Task: estimate the DFT-HSE06 result for tantalum at the niobium position (Ta_Nb) in TiNbV4 (F-43m, No. 216) (1 out of 4).
Answer: DOS within ~0.4 eV of EF 1.339 states/eV per atom

Q: What does MVS give for a neutral Al interstitial in Sc9HfAl2 (P4/mmm) (24-atom cell)?
A: The DOS within ~0.4 eV of EF is 1.084 states/eV per atom.

Q: What does DFT-HSE06 give for WRu4Al3 (I4/mmm, No. 139)?
A: The DOS within ~0.4 eV of EF is 0.218 states/eV per atom.

Q: What does HISS give for Be2Ru (P6_3/mmc, No. 194)?
A: The DOS within ~0.4 eV of EF is 0.415 states/eV per atom.

Task: estimate the HISS result for Hf substituting for Ti in beta-Ti3Au (Pm-3n) (1 in 24).
Answer: DOS within ~0.4 eV of EF 0.612 states/eV per atom

Q: What does DFT (LDA) give for Fe11Si5 (Pm-3m, No. 221)?
A: The DOS within ~0.4 eV of EF is 0.851 states/eV per atom, the electron spin polarization in an energy window around EF is 28.62 % and the max. atomic spin moment ms is 2.376 μB.

Task: estimate the DFT-PBEsol result for a neutral vacancy on the silver sublattice (VAg) in WPd2Ag (P4/mmm, No. 123) (calculated in a cell of 32 atoms).
Answer: DOS within ~0.4 eV of EF 0.571 states/eV per atom

Task: estimate the DFT-PBEsol result for zinc at the platinum position (ZnPt) in FeCoPtNi5 (P4/mmm, No. 123) (1 out of 4).
Answer: DOS within ~0.4 eV of EF 1.083 states/eV per atom, electron spin polarization in an energy window around EF -53.44 %, net spin magnetic moment per cell 30.89 μB and max. atomic spin moment ms 2.868 μB

Q: What does DFT (LDA) give for Li2IrBr5Cl (P1, No. 1)?
A: The DOS within ~0.4 eV of EF is 0.649 states/eV per atom.

Task: estimate the r2SCAN+rVV10+SOC result for neutral lanthanum on the gold site (LaAu) (site 1 of 3) in La2Au4GaSi3 (P-4m2, No. 115) (calculated in a cell of 30 atoms).
Answer: DOS within ~0.4 eV of EF 0.346 states/eV per atom

Q: What does optB88-vdW give for scandium at the aluminum position (ScAl) (6-fold site) in Pt2Al3 (P-3m1, No. 164) (1 out of 18)?
A: The DOS within ~0.4 eV of EF is 0.215 states/eV per atom.

Q: What does DFT-r2SCAN give for a neutral oxygen interstitial defect (O_i) in HfZr6N7 (C2/m, No. 12) (calculated in a cell of 28 atoms)?
A: The DOS within ~0.4 eV of EF is 0.273 states/eV per atom.

Q: What does DFT-PBEsol give for a neutral Mo vacancy in MoIrCo3Ni3 (P-4m2) (32-atom cell)?
A: The DOS within ~0.4 eV of EF is 1.365 states/eV per atom, the electron spin polarization in an energy window around EF is -15.46 %, the net spin magnetic moment per cell is 16.42 μB and the max. atomic spin moment ms is 1.369 μB.

Task: estimate the r2SCAN+rVV10 result for Ti substituting for W (site 2 of 7) in W13Cr3 (Amm2) (1 in 26).
Answer: DOS within ~0.4 eV of EF 0.463 states/eV per atom

Q: What does HISS give for C15 YbNi2?
A: The DOS within ~0.4 eV of EF is 0.341 states/eV per atom.

Task: estimate the DFT-r2SCAN result for In substituting for Zn in Zr5ZnSn3 (P63/mcm) (1 in 4).
Answer: DOS within ~0.4 eV of EF 0.669 states/eV per atom

Task: estimate the OFR2 result for a neutral copper interstitial defect (Cu_i) in cubic uranium(IV) oxide (calculated in a cell of 24 atoms) (remark: doubtful).
Answer: DOS within ~0.4 eV of EF 1.175 states/eV per atom and electron spin polarization in an energy window around EF 85.43 %

Task: estimate the DFT-HSE06 result for neutral calcium on the platinum site (CaPt) (next to 3 Ca, 2 Ga and 4 Sn) in Ca2Pt2GaSn3 (Cm, No. 8) (calculated in a cell of 32 atoms).
Answer: DOS within ~0.4 eV of EF 0.308 states/eV per atom

Task: estimate the DFT-PBEsol result for a neutral Sn-on-Ag antisite (site 1 of 2) in Ag6InSn (P-6m2) (24-atom cell) (remark: doubtful).
Answer: DOS within ~0.4 eV of EF 0.295 states/eV per atom

Task: estimate the DFT-r2SCAN result for the neutral carbon self-interstitial (C_i) in Ta3MoC2 (P3m1, No. 156) (calculated in a cell of 24 atoms).
Answer: DOS within ~0.4 eV of EF 0.341 states/eV per atom

Q: What does DFT-PBEsol give for BaCaAu2In2 (C2/m, No. 12)?
A: The DOS within ~0.4 eV of EF is 0.652 states/eV per atom.

Task: estimate the vdW-DF-cx result for Zr3AlN (Cmcm).
Answer: DOS within ~0.4 eV of EF 0.622 states/eV per atom

Q: What does HISS give for a neutral vacancy on the tantalum sublattice (VTa) (site 1 of 2) in ordered Ta0.6Nb0.4C (Immm, No. 71) (calculated in a cell of 50 atoms)?
A: The DOS within ~0.4 eV of EF is 0.231 states/eV per atom.

Q: What does r2SCAN+SOC give for zinc at the germanium position (ZnGe) in Ti5Ge2Bi (Fmmm, No. 69) (1 out of 8)?
A: The DOS within ~0.4 eV of EF is 1.005 states/eV per atom.

Task: estimate the r2SCAN+SOC result for ordered ScSe0.75S0.25 (Cmmm, No. 65).
Answer: DOS within ~0.4 eV of EF 0.500 states/eV per atom

Task: estimate the DFT (LDA) result for Ti2VS3 (P6322).
Answer: DOS within ~0.4 eV of EF 0.698 states/eV per atom

Task: estimate the optB88-vdW result for TaMoIr2Co4 (Amm2, No. 38).
Answer: DOS within ~0.4 eV of EF 0.876 states/eV per atom, electron spin polarization in an energy window around EF -1.22 % and max. atomic spin moment ms 0.291 μB

Q: What does optPBE-vdW give for ZrTiNi2Si2 (Amm2, No. 38)?
A: The DOS within ~0.4 eV of EF is 0.728 states/eV per atom.

Task: estimate the DFT-r2SCAN result for a nanosheet of Hf2TiTe6 (remark: doubtful).
Answer: DOS within ~0.4 eV of EF 0.282 states/eV per atom

Q: What does DFT-HSE06 give for Ca4PtBiO (I4mm)?
A: The DOS within ~0.4 eV of EF is 0.271 states/eV per atom.

Q: What does DFT-HSE06 give for Pt2NiCu9 (Cmmm)?
A: The DOS within ~0.4 eV of EF is 0.291 states/eV per atom.

Q: What does r2SCAN+SOC give for La8As4PSe3 (R-3m, No. 166)?
A: The DOS within ~0.4 eV of EF is 0.338 states/eV per atom.